the YCuSe2 (11-20) surface (P3m1) (6.1 Å film) was studied in HSE, where its electron affinity equals 3.19 eV. Pd2FePt3Co2Ni2 (I4mm) was studied in r²SCAN, where its net magnetic moment equals 1.01 μB/atom. Within LDA, the Cs2TaBr6 (0001) surface (P-3m1) (18.8 Å film) (remark: doubtful: it includes the strain energy of another functional's geometry) is found to have a surface energy of 0.08 J/m2. Within vdW-DF, LaScRhSi2 (I-4m2) (remark: doubtful: it includes the strain energy of another functional's geometry) is found to have a formation energy of -0.85 eV/atom. Within r2SCAN+D3(BJ)-ATM, Mg_In[0] (site 1 of 2) in MgIn2GeO6 (R3) (40-atom cell) is found to have a net spin moment of the cell of 1 μB and a largest spin moment on one atom of 0.110 μB. The (10-11) surface of Ni3Si4 (R-3m) (9.3 Å film) was studied in r2SCAN+rVV10, where its theoretical band gap equals 0.00 eV. I_Se (next to 3 Cu and 3 Hf) in Cu2HfSe3 (P-1) (1 in 12) was studied in HSE, where its theoretical widest gap near the Fermi level equals 1.376 eV and its theoretical gap between filled and empty levels equals 0.000 eV. Ag_Pt (next to 2 Co, 4 Fe, 2 Ni and 4 Pt) in Fe4Co2Pt5Ni5 (Amm2) (1 in 10) was studied in r2SCAN+rVV10, where its density of states within about 0.4 eV of the Fermi level equals 0.561 states/eV per atom, its spin polarisation near the Fermi level equals -44.73 %, its net spin moment of the cell equals 43.54 μB and its largest spin moment on one atom equals 3.337 μB. Within GGA-PBEsol, ordered Al1.5Ga0.5GeO5 (Cm) is found to have an energy of mixing from Ga2GeO5 and Al2GeO5 in the Cmcm structure of 4.682 meV/atom. Within r2SCAN+rVV10, the Pt6Ni5P (001) surface (Immm) (17.2 Å film) is found to have a net magnetic moment of 0.48 μB/atom. Within WC, Li_Au (site 2 of 3) in Pd2Au5Zn (Pbam) (10% Li) is found to have a density of states within about 0.4 eV of the Fermi level of 0.261 states/eV per atom. Within PET-MAD-S 1.6 (machine-learned potential), Cs2WOBr3Cl2 (Fmm2) is found to have a volume of 32.5 Å³/atom.